Simulation summary

compound; case; theory; remark; result
interstitial H near the interface of Hf₀.₅Zr₀.₅O₂/SiO₂ on Si(001); d = 1.3 Å into a-SiO₂ from interface #1, Si(001) (upper face)/SiO₂, CN = 1 (to Si) for q = +1, CN = 1 (to Si) for q = -1; HSE; "one site in one model; its rebonding leaves an atom further out short of a bond; this method missed its lab check"; Fermi contact coupling of 29Si at the atom carrying the most spin, charge state 0 -226.1 MHz
regular Si-Si bond with added H and Cl near the interface of Si4O5N2 on Si(001); 1.0 angstroms inside the silicon from interface 1; HSE; "one site in one model; its rebonding leaves an atom further out short of a bond; the defect moves or rebonds away from this site; this method missed its lab check"; Fermi contact coupling of 29Si at the atom carrying the most spin, charge state -1 -115.9 MHz